an O vacancy near the interface of SiO2 on Si(110), 2.6 Å into the amorphous SiO2 from interface 2, at a site bonded to 2 Si; TASK (remark: one site in one model; shallow levels aren't counted); charge state stable for all Fermi levels in the Si band gap 0.00 e